Li3Zr3Rh3Sn2Si [Imm2] by DD-r2SCANH with spin-orbit coupling -> excess of the smallest direct bandgap over the fundamental bandgap at the DD-r2SCANH level 0.03 eV
Na2TiF6 [R3] by DD-r2SCANH -> excess of the smallest direct bandgap over the fundamental bandgap at the DD-r2SCANH level 0.00 eV
InKSe [Pmn21, no. 31] by DD-r2SCANH with spin-orbit coupling -> excess of the smallest direct bandgap over the fundamental bandgap at the DD-r2SCANH level 0.11 eV
NaSnBr3 [R3c] by DD-r2SCANH with spin-orbit coupling -> excess of the smallest direct bandgap over the fundamental bandgap at the DD-r2SCANH level 0.01 eV